Computed values

At the PET-OMAD-S+D3(BJ) (machine-learned potential) level, CsRbSe [P4/nmm] shows a formation energy of -1.1 eV/atom. According to r²SCAN, Ni2TlS2 [I4/mmm] has a density of electronic states g(E) within roughly 0.4 eV on either side of the Fermi level of 0.904 states/eV per atom. According to vdW-DF-cx, a neutral native C interstitial in hafnium indium carbide MAX phase (32-atom cell) has a density of electronic states g(E) within roughly 0.4 eV on either side of the Fermi level of 0.366 states/eV per atom. According to GGA-PBE, Ti8Mn4BeOs3 [Pm-3m] has an elastic-constant Debye temperature T_D of 388.3 K. According to GGA-PBEsol, the (010) surface of SnS (tin monosulfide) [Pnma] (4.0 Å film) has a surface energy σ of 0.3 J m⁻². According to GGA-PBEsol, CSi3(11-20) [R3m] (10.0 Å film) has a vacuum work function of 4.8 eV. At the GGA-PBE level, ZrTiGe2(11-20) [R-3m] (5.7 Å film) shows a mean nearest-neighbour (NN) spacing of 2.586 Å, a film thickness t from the outermost nuclear positions of 4.237 Å and a shortest interatomic distance d_min of 2.491 Å. According to LDA, the (11-20) surface of PbSnSb2 [R3m] (4.1 Å film) has a vacuum work function of 4.2 eV. According to GGA-PBE, the (010) surface of KEuAu2Al2 [Cm] (9.7 Å film) has a maximum site-projected spin moment of 6.842 μ_B. At the PET-OMat-S (machine-learned potential) level, MoGeSi(110) [I4mm] (11.6 Å film) shows a surface energy σ of 1.7 J m⁻². At the bond-order (force field) level, Cd3SeTe2 [Imm2] shows a mean atomic volume of 32 A^3/atom. At the PET-OMAD-S (machine-learned potential) level, rock-salt magnesium selenide [Fm-3m] shows a formation energy of -1.3 eV/atom. As measured, it has a formation enthalpy of -272.3 kJ/mol (rocksalt, 298 K). At the GGA-PBEsol level, Ni2AuCuSn4 [P2/m] shows a unit-cell edge length a of 5.166 Å, a b of 4.069 Å and a unit cell dimension c of 7.004 Å. At the WC level, InGaNAs [Pmm2] (under -2% of biaxial strain in the (100) plane (on the ordered crystal's own axes)) shows a density of electronic states g(E) within roughly 0.4 eV on either side of the Fermi level of 0.175 states/eV per atom. According to LDA, a (010) film of Sc2Pt3Si2 (about 13 Å thick) has a vacuum work function of 3.9 eV. At the GGA-PBE level, a neutral Rh vacancy in LiRhAl2 [I4/mmm] (under +2% of biaxial strain in the (001) plane, 32-atom cell, from the pure elements) shows a defect formation energy of 3.2 eV.